We ran r2SCAN+rVV10 on the etch step H2O2(g) → H2O (near the surface, with no covalent bond to it) + O (on the site's own Si and its neighbour Si), with the surface's Si-Si (the named bond) parted (the first reaction of H2O2 near the Si-Si dimer bond of (*Si)2(*SiH)Si(OH)) on Si(100)-(2×1):H with one H on each dimer atom (simulation cell with a 1.18 nm² cross-section parallel to the surface) and found that its O–O distance at the saddle point, bond broken by the reaction is 1.68 Å and its lower bound on the imaginary frequency of the first-order saddle point is 352 1/cm.